Computed values

crystal	space group	case	theory	net Bader charge of ruthenium [e]	Ru site moment, m(Ru) [μ_B]	relaxation volume [Å^3]	shortest ruthenium-aluminum distance [angstrom]	shortest ruthenium-nickel distance [angstrom]
Ni2Al3	P-3m1	Ru-on-Ni substitution (Ru_{Ni})	r²SCAN	-4.14	0	6.2	2.45	2.76